Computed values

Crystal	Space group	System	Theory	Result
zinc(II) selenide (ZnSe)	R3m	-	GGA-PBEsol	lowest zone-center optical phonon frequency (negative if imaginary) 42.57 cm⁻¹
BaMnGe	P4/nmm	at 4 GPa	GGA-PBEsol	lowest zone-center optical phonon frequency (negative if imaginary) 75.74 cm⁻¹
Cd3ZnSe3Te	Cm	+0.75% uniaxial strain along [100]	r²SCAN	lowest zone-center optical phonon frequency (negative if imaginary) 30.23 cm⁻¹
ordered In$_{1.5}$Al$_{0.5}$Se$_{3}$	R3	-	SevenNet-0 (machine-learned potential)	lowest zone-center optical phonon frequency (negative if imaginary) 15.70 cm⁻¹
rubidium thallium niobium selenide (RbTl$_{2}$NbSe$_{4}$)	I$\bar{4}$2m	pressurized to 3 GPa	GGA-PBEsol	lowest zone-center optical phonon frequency (negative if imaginary) 21.62 cm⁻¹
potassium bromide (KBr$_{2}$)	C2/m	+1.5% equibiaxial strain in (100)	AM05	lowest zone-center optical phonon frequency (negative if imaginary) 25.80 cm⁻¹
barium ruthenium hydride (Ba$_{2}$RuH$_{6}$)	Fm$\bar{3}$m	-	r²SCAN	lowest zone-center optical phonon frequency (negative if imaginary) 100.3 cm⁻¹; orientationally averaged electronic relative permittivity ε$_{r}$,∞ 4.147; long-wavelength index of refraction (isotropic average) 2.037; Δn (n$_{e}$ − n$_{o}$) 0.000
Sn$_{2}$Ge$_{4}$SiC	Fmm2	-	r²SCAN	lowest zone-center optical phonon frequency (negative if imaginary) 82.96 cm⁻¹